crystal; case; theory; remark; result
the reaction Ta(CH3)3Cl2* → Ta(CH3)3Cl* + Cl* on Al-terminated Al3Ta(110) precovered with 3.6 CH3CH(CH2)CH3 per nm²; 1.4 nm² cell; rev-vdW-DF2; "this method missed its lab check on clean surfaces' barriers; the barrier may be too high, as the path starts above the reactants' lowest state; the saddle has no imaginary mode on a rigid slab; the layer rearranges into a higher form than its reference, and a lower one may exist"; "activation energy from the adsorbed reactant 1.02 eV; transition-state energy referenced to the vapour-phase reactant 0.58 eV"
Mo thermal ALD on Mo(111) with MoOCl4 as the precursor and N2H4 as the co-reactant; doses: 10 Pa for 2 s then 100 Pa for 10 s, with 5 s purges; a mean-field microkinetic model on r²SCAN+rVV10//rev-vdW-DF2 (worse than guessing on published processes); "this model missed its lab check; saturation is unsure, as dense layers rebuild the surface; etching; that may be false, as this functional puts deposition too far uphill"; net GPC (Mo, 400 °C) -1.7 atoms/nm²